Calculations on WSi₈ in No. 139 with DFT (PBEsol) yield a D(E) averaged from about 0.2 eV below to about 0.2 eV above E_F of 0.344 states/eV per atom.